Computed values

Compound	Symmetry	System	Method	Remark	Work function [eV]
ThNiSi	I4_1md, no. 109	(110) surface plane, 7.1 Å thick film	r2SCAN+rVV10	-	3.63
CrPd4	I4/m, no. 87	(110) surface plane, 12.9 Å thick film	DFT (r2SCAN)	not the ground state	4.64
Sc2HfNiCu2Al3	Amm2, no. 38	(010) surface plane, 6.0 Å thick film	hybrid DFT (HSE06)	-	3.51
WSi2C3	I-4m2, no. 119	(100) surface plane, 6.2 Å thick film	DFT-PBEsol	-	4.96
CoTeI	-	neutral Te-on-I antisite in a sheet, 36-atom cell	WC	doubtful	4.89
Ru3PtNi2	Pmma, no. 51	(100) surface plane, 7.4 Å thick film	HSEsol	-	5.14
Ba2IrO4	I4/mmm, no. 139	(001) surface plane, 19.8 Å thick film	DFT-PBEsol	-	2.02
NbRhPt3	-	(001)-oriented slab, thickness ≈ 8 Å, indexed as {110} in the underlying tetragonal cell, Ti substituted for the outermost Nb	hybrid DFT (HSE06)	-	4.92
Ti2GaN	-	(11-20)-oriented slab, thickness t ≈ 9 Å (ordered-cell indices)	HSEsol	doubtful: this k-mesh is coarse for a metal	3.18
TiAuAl	P6_3/mmc, no. 194	(11-20) surface plane, 6.6 Å thick film	DFT (r2SCAN)	-	4.73
InBi3Te4	I4/mmm, no. 139	(100) surface plane, 16.0 Å thick film	BEEF-vdW	-	4.09
Sc2PAs	R-3m, no. 166	(11-20) surface plane, 7.5 Å thick film	SCAN+rVV10	-	4.26
ZrNi2Sn	P6_3/mmc, no. 194	(10-10) surface plane, 11.0 Å thick film	WC	-	3.35
Pt2CuZn	I4/mmm, no. 139	(100) surface plane, 9.9 Å thick film	DFT (r2SCAN)	-	4.98
SrCoSi	P4/nmm, no. 129	(100) surface plane, 7.7 Å thick film	hybrid DFT (HSE06)	-	3.28
SrNiCu2	R3m, no. 160	(11-20) surface plane, 8.2 Å thick film	MS1	-	3.25
PtAg3	I4/mmm, no. 139	(100) surface plane, 8.1 Å thick film	DFT (r2SCAN)	-	4.61
YPd2Ga	Pnma, no. 62	(110) surface plane, 7.6 Å thick film	hybrid DFT (HSE06)	-	3.89
PdNiAuIn2	P3m1, no. 156	(11-20) surface plane, 6.5 Å thick film	HISS	-	4.50
NbW2S5Te	Cm, no. 8	atomically thin sheet, 1L	DFT (LDA)	doubtful	5.54
LaYGa2	P4/mmm, no. 123	(110) surface plane, 5.1 Å thick film	hybrid DFT (HSE06)	-	3.00
Sb4Se3Te3	-	neutral missing antimony atom (site 2 of 4) in a sheet, 20-atom supercell	r2SCAN+D4	doubtful	4.62
Pd3Se	I-4, no. 82	(110) surface plane, 14.3 Å thick film	DFT-PBEsol	-	4.67
HfTa2Nb2C5	C2/m, no. 12	(100) surface plane, 10.6 Å thick film	MGGAC	-	3.80
Nb2TiSe6	C2/m, no. 12	atomically thin sheet, 2 monolayers	DFT (LDA)	-	5.32
La2Pd6B	R-3m	(0001) surface, 20.5 Å film	DFT-PBEsol	-	3.99
MgHf4In5	P4/mmm	(101) surface, 12.2 Å film	hybrid DFT (HSE06)	-	3.67
Hf2ZrTiSe8	-	sulfur-for-selenium substitution (site 2 of 4) in a sheet, substituted fraction x = 1/16	DFT-PBEsol	-	5.29
Cr2PdTe6	-	neutral missing tellurium atom in a sheet, 36-atom supercell	HISS	doubtful: this k-mesh is coarse for a metal	5.68
In2HfO5	-	(001)-oriented slab, ≈11-Å-thick layer with the outermost In substituted by V, indices in the ordered crystal's lattice basis	DFT-PBEsol	-	3.87
Nb5V	C2/m, no. 12	(110) surface plane, 9.2 Å thick film	r2SCAN+SOC	-	3.58
TaMoSi	P-62m, no. 189	(10-10) surface plane, 11.9 Å thick film	rev-vdW-DF2	-	4.76